{"formula": "tetradymite-type Sb₂Te₂Se", "sg": "R-3m", "case": "at T = 300 K", "xc": "r²SCAN+rVV10", "frequency below which heat is carried (50%) [cm-1]": 32, "frequency below which heat is carried (90%) [cm-1]": 103}
{"formula": "Mg₂Pt₃O₈", "sg": "C2/m", "case": "at T = 300 K", "xc": "r2SCAN", "frequency below which heat is carried (50%) [cm-1]": 63, "frequency below which heat is carried (90%) [cm-1]": 159}
{"formula": "Ce4O4S3", "sg": "Pbam", "case": "at 300 K", "xc": "r2SCAN", "frequency below which heat is carried (50%) [cm-1]": 48, "frequency below which heat is carried (90%) [cm-1]": 128}
{"formula": "BeSe", "sg": "P4₂/mnm", "case": "at T = 600 K", "xc": "r2SCAN", "frequency below which heat is carried (50%) [cm-1]": 91, "frequency below which heat is carried (90%) [cm-1]": 162}
{"formula": "Pr₂Ta₂O₇Cl₂", "sg": "C2/m", "case": "at T = 300 K", "xc": "r2SCAN", "frequency below which heat is carried (50%) [cm-1]": 67, "frequency below which heat is carried (90%) [cm-1]": 214}
{"formula": "Ba₂Mg₂As₂O", "sg": "C2/m", "case": "at T = 300 K", "xc": "r2SCAN", "frequency below which heat is carried (50%) [cm-1]": 42, "frequency below which heat is carried (90%) [cm-1]": 136}
{"formula": "CrSnMoO6", "sg": "P42nm", "case": "at 600 K", "xc": "r²SCAN+U", "frequency below which heat is carried (50%) [cm-1]": 83, "frequency below which heat is carried (90%) [cm-1]": 225}
{"formula": "Bi3Se4Br", "sg": "C2/m", "case": "at 600 K", "xc": "r²SCAN+rVV10", "frequency below which heat is carried (50%) [cm-1]": 22, "frequency below which heat is carried (90%) [cm-1]": 73}